Simulation summary

Compound & Case & Functional & Remark & Result \\
\hline
TiN(001)/a-Ta₂O₅/TiN(001) MIM structure with 5.2 added oxygen atoms per nm² & N on O's site (2.0 Å into the amorphous Ta2O5 from the electrode's outer plane; nearest its centre are N at 0.0 Å, Ti at 1.8 Å and Ta at 1.9 Å) in a stack & PBEsol on r2SCAN geometries & atoms' shifts narrowly missed their lab check; one small model of the interface & initial-state Ti 2p binding energy shift due to the defect, for a single atom 3.3 Å from the defect centre -0.02 eV; initial-state O 1s binding energy shift due to the defect, for a single atom 3.4 Å from the defect centre -0.18 eV; initial-state O 1s binding energy shift due to the defect, for a single atom 3.5 Å from the defect centre -0.03 eV; initial-state Ti 2p binding energy shift due to the defect, for a single atom 3.7 Å from the defect centre -0.03 eV \\
o-Hf₀.₅Zr₀.₅O₂ layer with TiN(111) contacts on both sides and a surplus of 5.6 O atoms per nm² & H on O's site (1.2 Å outside the electrode's outer plane that the polarization points away from; nearest its centre are H at 0.0 Å, Ti at 2.0 Å and Ti at 2.0 Å) in a stack & PBEsol on r2SCAN geometries & atoms' shifts narrowly missed their lab check; one small model of the interface; the oxide has a head-to-head domain wall & mean initial-state Ti 2p core-electron binding energy shift (ΔCEBE) induced by the defect on 2 atoms lying 2.0 Å from its centre -0.32 eV; initial-state Ti 2p binding energy shift due to the defect, for a single atom 2.3 Å from the defect centre -0.32 eV; initial-state Zr 3d binding energy shift due to the defect, for a single atom 2.3 Å from the defect centre -0.11 eV; initial-state N 1s binding energy shift due to the defect, for a single atom 2.8 Å from the defect centre 0.01 eV; mean initial-state N 1s core-electron binding energy shift (ΔCEBE) induced by the defect on 2 atoms lying 2.9 Å from its centre -0.04 eV; initial-state O 1s binding energy shift due to the defect, for a single atom 2.9 Å from the defect centre 0.11 eV \\